C<sub>13</sub>H<sub>20</sub>BrNO<sub>2</sub> (P-1); r²SCAN+rVV10; distance to the next valence band 0.07 eV
KCeON (R3m); r2SCAN; distance to the next valence band 0.13 eV
orthorhombic cesium lead bromide; r²SCAN+rVV10; distance to the next valence band 0.00 eV
NaLaSn<sub>2</sub>Se<sub>4</sub> (P2/m); r²SCAN+rVV10; distance to the next valence band 0.68 eV
BaSrSi (F-43m); r2SCAN; distance to the next valence band 0.00 eV
LiPtInO<sub>4</sub> (Imma); r2SCAN; distance to the next valence band 0.09 eV
CaMgSnAs<sub>2</sub> (Cmc2<sub>1</sub>); r²SCAN+rVV10; distance to the next valence band 0.15 eV
Na<sub>2</sub>Tl<sub>2</sub>P<sub>2</sub>S<sub>6</sub> (C2/m); r²SCAN+rVV10; distance to the next valence band 0.15 eV
Rb3I2Br (P-3m1); r²SCAN+rVV10; distance to the next valence band 0.00 eV
Ag2Cu2TiS4 (I-42m); r2SCAN; distance to the next valence band 0.06 eV
Sr6Bi2Al12O27 (R3); r2SCAN; distance to the next valence band 0.34 eV
NH4Be2(BO3)F2 (R3); r²SCAN+rVV10; distance to the next valence band 0.00 eV
Ba<sub>2</sub>AlTaS<sub>6</sub> (R-3m); r2SCAN; distance to the next valence band 0.25 eV
Rb3Ho2ErTe6 (C2/m); r²SCAN+rVV10; distance to the next valence band 0.00 eV
Ag<sub>2</sub>Sc<sub>2</sub>SnS<sub>6</sub> (C2/m); r2SCAN; distance to the next valence band 0.45 eV
ordered W<sub>0.75</sub>Mo<sub>0.25</sub>Te<sub>0.5</sub>Se<sub>1.5</sub> (P-6m2); r²SCAN+rVV10; distance to the next valence band 0.61 eV